First-principles data

crystal, symmetry, case, method, remark, relative energy vs. the P3m1 polymorph [meV per atom]
CoZnO2, R-3m, initially R-3m, PW91, not the ground state; doubtful: it includes the strain energy of another functional's geometry, 114.7
Mg3ZnO4, R-3m, -, GGA-PBE, -, -27.34
3C-SiC, F-43m, -, non-SCC DFTB (tight binding), -, -4.61
Y3ScO6, R-3, -, MACE-MPA-0 (machine-learned potential), -, -107.1
CdZnSe2, P-4m2, -, PET-OMAD-S (machine-learned potential), -, -13.20
wurtzite Si0.5Ge0.5, P6_3mc, -, GGA-PBEsol, doubtful: it includes the strain energy of another functional's geometry, 11.84
ReRu, R-3m, -, MACE-MPA-0 (machine-learned potential), -, 96.74
ordered ZnS0.5Se0.5, P-4m2, -, r²SCAN, -, -3.18
FePd, R-3m, -, vdW-DF-C09, doubtful: it includes the strain energy of another functional's geometry, -5.15
Ge2Si, I4/mmm, -, PET-OMat-S (machine-learned potential), -, 380.7
ordered Cd0.5Hg0.5Se, R3m, -, Stillinger-Weber (force field), -, -0.01
CuAu-ordered InGaSb2, P-4m2, -, GGA-PBEsol, doubtful: it includes the strain energy of another functional's geometry, -15.38